formula; space group; case; functional; remark; ²⁹Si Fermi contact term [MHz]; ²⁹Si dipolar hyperfine coupling T (A∥ = a_iso + 2T) [MHz]
3C-SiC; F-43m; Ag on Si's site, 3C polytype, charge +1, spin 1, about C3v symmetry, nucleus: Si with 4 C at 1.88 to 1.89 Å, 1.88 Å from the atom with the most spin, mean of 3 alike; HSE06; the isotropic part lacks core polarization; 10.1; 0.15
silicon; -; substitutional silver atom, charge +1, spin 1, about Cs symmetry, nucleus: Si with 3 Si at 2.33 to 2.36 Å and 1 Ag at 2.47 Å, 4.12 Å from the atom with the most spin, mean of 2 alike; HSE06; "the ground state is unsure; the isotropic part lacks core polarization"; -43.6; -17.3